First-principles data

| compound | symmetry | theory | volume [Å³ per atom] |
|---|---|---|---|
| TaRhAu2 | P4/mmm | TM | 16.2 |